scalar-relativistic LDA gives an isolated system of one neutral potassium atom and one neutral xenon atom (lowest electronic state found, relative to the separated-atom limit) (remark: not checked against measurements) a potential energy of interaction with the atoms 2 Å apart of 7.756 eV, a potential energy of interaction with the atoms 2.2 Å apart of 4.061 eV, a potential energy of interaction with the atoms 2.4 Å apart of 2.064 eV, a potential energy of interaction with the atoms 2.6 Å apart of 1.012 eV, a potential energy of interaction with the atoms 2.8 Å apart of 0.472 eV and a potential energy of interaction with the atoms 3 Å apart of 0.201 eV.
scalar-relativistic MP2 predicts that an isolated pair of neutral Ti and Rb atoms (lowest electronic state found, relative to the separate atoms) (remark: not checked against measurements) has a potential energy of interaction with the atoms 0.9 Å apart of 201.7 eV, a potential energy of interaction with the atoms 1 Å apart of 131.5 eV, a potential energy of interaction with the atoms 1.1 Å apart of 87.85 eV, a potential energy of interaction with the atoms 1.2 Å apart of 59.32 eV, a potential energy of interaction with the atoms 1.3 Å apart of 40.37 eV and a potential energy of interaction with the atoms 1.4 Å apart of 27.50 eV.